With r2SCAN, we obtain for As substituting for Si at the Σ9 (221)[1-10] symmetric tilt grain boundary in diamond-cubic Si (substituting on the most compressed Si site, charge +1, one solute atom per 1.33 nm²) (remark: not checked against measurements; no finite-size charge correction) a segregation energy from a substitutional site in bulk Si (negative if bound) of -0.13 eV.